Simulation summary

[r²SCAN] tetragonal Al2 Mg1 Y1 in P4/mmm, #123: electronic DOS at the Fermi energy = 0.28 per eV per atom
[r²SCAN] Y4Au3Zn in Pmm2: electronic DOS at the Fermi energy = 0.84 per eV per atom
[r²SCAN] tetragonal La2 Mg1 Sn9 in P4/mmm, #123: electronic DOS at the Fermi energy = 0.52 per eV per atom
[r²SCAN] cubic Mn1 Ru1 in Pm3̄m, #221: electronic DOS at the Fermi energy = 0.49 per eV per atom
[r²SCAN] La5In2Sb in I4/mcm: electronic DOS at the Fermi energy = 0.96 per eV per atom
[r²SCAN] Sr3CaIr2O9 in P21/c: electronic DOS at the Fermi energy = 0.18 per eV per atom
[r²SCAN+rVV10] Ba2La4Bi3N2 in I4/mmm: electronic DOS at the Fermi energy = 0.29 per eV per atom
[r²SCAN] monoclinic Mg1 N1 Sc3 in Pm, #6: electronic DOS at the Fermi energy = 0.59 per eV per atom
[r²SCAN] tetragonal Ga1 Ir2 Sn1 Sr1 in P4/nmm, #129: electronic DOS at the Fermi energy = 0.38 per eV per atom
[r²SCAN] hexagonal Sc8 Te1 in P6̄2m, #189: electronic DOS at the Fermi energy = 0.97 per eV per atom
[r²SCAN] orthorhombic Fe5 Si4 Y2 in Fmmm, #69: electronic DOS at the Fermi energy = 0.38 per eV per atom
[r²SCAN] orthorhombic Au1 Ir5 Y6 in Immm, #71: electronic DOS at the Fermi energy = 0.41 per eV per atom